Calculated properties

We ran r2SCAN meta-GGA on PdAs2 (space group Pnnm) and found that its formation enthalpy is -0.32 eV atom⁻¹.

We ran DFT (PBE) on tetragonal LaNi2 (space group I4/mmm, tetragonal) and found that its formation enthalpy is -0.28 eV atom⁻¹. When LaNi2 (phase not stated) is measured, the formation enthalpy is -59.9 kJ/mol.

We ran HSE06 hybrid DFT on monoclinic CdGeSiO5 (space group C2/c, monoclinic) and found that its formation enthalpy is -1.93 eV atom⁻¹.

We ran r2SCAN+rVV10 on rhombohedral Ta2BS2 (space group R-3m, rhombohedral) and found that its formation enthalpy is -0.93 eV atom⁻¹.

We ran r2SCAN meta-GGA on hexagonal LaNiPt4 (space group P-6m2, hexagonal) and found that its formation enthalpy is -0.75 eV atom⁻¹.

We ran r2SCAN meta-GGA on LiZn4P3 (space group R-3m) and found that its formation enthalpy is -0.39 eV atom⁻¹.

When rhombohedral Li4Ni3Zn3 (space group R3m, rhombohedral) is calculated with r2SCAN meta-GGA, the formation enthalpy is -0.12 eV atom⁻¹.

We ran r2SCAN+rVV10 on trigonal AgBiCdSe3 (space group P3m1, trigonal) and found that its formation enthalpy is -0.43 eV atom⁻¹.